Calculated properties

1. orthorhombic Mo6Ag (space group Fmmm): EAM (force field) volume 16.0 Å³/atom
2. monoclinic HgZn4Se3Te2 (space group C2): SevenNet-0 (machine-learned potential) volume 27.3 Å³/atom